First-principles data

Task: estimate the r2SCAN+rVV10, with independent particles result for RhPdIn2 (P4/mmm).
Answer: k_film(193 nm) 2.05, thin-film refractive index (n) at λ = 193 nm 2.11 and film thickness required to reach an optical density of 3 at 193 nm 51 nm

Q: What does r²SCAN give for Sc3Sb2Te (Cmcm)?
A: The net magnetization is 0.00 Bohr magnetons per atom.

Task: estimate the r²SCAN result for Na2LiCa3Mg3Sb2AsTe3 (P31m).
Answer: K0 39 GPa

Task: estimate the HSE06 result for LuB3O6 (Ibam).
Answer: computed energy gap 6.94 eV